Simulation summary

| formula | system | method | remark | result |
|---|---|---|---|---|
| BMe3 adsorbed on bare Cu(111) | not dissociated, surface concentration 1.14E14 cm-2 | r2SCAN+rVV10 | this method missed its lab check | E_ad (negative values indicate attraction to the surface) -0.49 eV |
| ligand-exchange intermediate for ScBr3(g) + BH3(g) → ScHBr2(g) + BH2Br(g) | singlet state, old and new bonds both present | PBE0-D3(BJ)//ωB97X-D3(BJ) | not checked against measurements | H_rel (298 K, separated reactants as zero) -130.2 kJ/mol |